First-principles data

Formula	Space group	Functional	Remark	Result
IrPdPt	#129	r²SCAN+rVV10	the magnetic order is undecided	largest atomic moment 0.35 μB; magnetisation 0.11 T; size of the spin polarisation at Fermi level 24 %; lead of parallel spins over the best other order 0.0 meV per magnetic atom
RbCoMn2O6	#162	r²SCAN+U	the magnetic order is undecided	largest atomic moment 2.67 μB; magnetisation 0.50 T; lead of parallel spins over the best other order 0.0 meV per magnetic atom